Simulation summary

| formula | symmetry | system | functional | volume per atom [Å3/atom] |
|---|---|---|---|---|
| MnCo2Ga3 | P4/mmm | at 12 GPa | DFT (PBEsol) | 11 |